First-principles data

When Rb2Pt3S4 (space group Fmmm) is calculated with optPBE-vdW (remark: doubtful: it includes the strain energy of another functional's geometry), the E_f is -0.82 eV/atom.